Computed values

Compound & Symmetry & Case & Method & Result & experiment \\
\hline
Zr3B4 & Immm & - & r2SCAN, from the Fermi surface & mean plasma energy ħω_p 4.28 eV & - \\
rhombohedral barium zirconium borate & R-3c, rhombohedral & - & r2SCAN+rVV10 & highest AO figure of merit for longitudinal acoustic waves 2.91 10⁻¹⁵ s³/kg; maximum n⁷p²/(ρv) for Brillouin scattering 114.4 10⁻⁹ m² s/kg; pressure coefficient of the mean refractive index 4.57 10⁻³ per GPa; largest stress-optical coefficient 8.96 per TPa & - \\
orthorhombic Ga$_{2}$MgGeN$_{4}$ & Pmn2$_{1}$, orthorhombic & (120) surface & r²SCAN & specific surface energy 1.9 J/m² & - \\
wolframite-type zinc tungstate & - & - & HSE06, on the structure from r2SCANh, of the electrons alone, at long wavelengths & HSE06 refractive index 2.121; optical birefringence from the HSE06 hybrid functional 0.139 & refractive index 2.19 (single crystal, at 633 nm) \\
triclinic BiAs$_{2}$S$_{4}$ & P1, triclinic & - & phonons at Γ and the response to a field (r2SCAN+rVV10) & low-frequency dielectric constant used as input to AMSET 26.4; effective polar phonon energy 19 meV & - \\
CaZrV2O8 & I-4m2 & - & HSE06 & calculated minimum vertical gap between the valence and conduction bands 3.98 eV; calculated band gap including spin-orbit coupling 3.98 eV & - \\
YZr3N4 & Cmmm & - & r²SCAN & 300 K resistivity of 8-nm-wide square nanowires calculated with the r²SCAN functional 26.4 μΩ·cm & - \\
InZr4S8 & R-3m & - & r²SCAN & K$_{0}$ 23 GPa & - \\